First-principles data

1. Cs3Ag3P2 (R-3m): r2SCAN net magnetization 0.00 μB per atom
2. disodium hexasulfide (C2/c, #15): PBE net magnetization 0.00 μB per atom
3. Ba2SrI6 (P-62m): HSE06 calculated band gap 3.65 eV
4. CoK2O3 (C2/m, #12): r2SCAN net magnetization 0.00 μB per atom